formula & space group & functional & result \\
\hline
KEr$_{2}$CuSe$_{4}$ & Cmcm & DFT-r2SCAN & occupied Se 4p band centre relative to the VBM -2.85 eV \\
CuIr5S8 & F-43m & DFT-r2SCAN & bare conduction-electron plasma energy E$_{p}$ 1.23 eV; lowest plasmon frequency 22.40 eV; percentage of solar radiation absorbed by an opaque slab 59 %; daylight transmission at 10 nm thickness 43 %; mean imaginary dielectric constant ε₂ due to interband transitions at wavelengths of 800 to 2500 nm 22 \\
Y$_{5}$SiBi$_{4}$ & I4/m & r2SCAN+rVV10 & shear modulus 31.5 GPa; Young's modulus 80.9 GPa; Poisson's ratio 0.28; theoretical density 7.28 g cm⁻³; inverse volume compressibility 62.1 GPa; universal anisotropy index A^U 2.0 \\
Ti2CrPt & P4/mmm & r2SCAN + spin-orbit coupling & magnetic anisotropy constant K -0.55 MJ/m³; magneto-crystalline anisotropy energy E$_{MCA}$ -0.20 meV per magnetic atom; spin-only saturation magnetization μ₀M_s 0.06 T \\
ZnTl$_{3}$Br$_{5}$ & I4/mcm & r2SCAN+rVV10 & basal-plane hole effective mass 1.2 mₑ; c-axis hole mass m$_{h}$,c 10 mₑ \\
ZnCu$_{2}$Pt & P4/mmm & DFT-r2SCAN & B$_{0}$ 181 GPa \\
LaTh3Bi4 & Cmmm & r2SCAN+rVV10 & imaginary part of the interband dielectric function at 0.5 eV 3.6; imaginary part of the interband dielectric function at 0.75 eV 2.0; imaginary part of the interband dielectric function at 1 eV 1.7; imaginary part of the interband dielectric function at 1.25 eV 3.0; imaginary part of the interband dielectric function at 1.5 eV 5.2; imaginary part of the interband dielectric function at 2 eV 6.2 \\
AlTiHf$_{2}$ & P4/mmm & DFT-r2SCAN & DOS(E$_{F}$) (with SOC) 0.86 per eV per atom; cohesive energy E$_{c}$ including the spin-orbit interaction 5.31 eV/atom \\
TaFeNiAl & F-43m & r2SCAN + spin-orbit coupling & local orbital moment on Fe for spin quantisation along the a axis 0.018 μ_B; local orbital moment on Ni for spin quantisation along the a axis 0.055 μ_B \\
DyPaPo4 & Imm2 & r2SCAN+rVV10 & nearest-neighbour Dy–Po distance 3.13 Å; nearest-neighbour Pa–Po distance 3.16 Å; minimum Po–Po interatomic distance 3.19 Å \\
Cs$_{2}$CmF$_{6}$ & P$\bar{3}$m1 & DFT-r2SCAN & formation energy from the elements -3.32 eV/atom \\
Pt$_{6}$Pd$_{5}$Fe & Cmmm & DFT-r2SCAN & magnetization 0.47 T; spin polarization at the Fermi level -30 % \\